Computed values

CoCu (space group P-6m2) / PBE / volume 11.5 Å³ per atom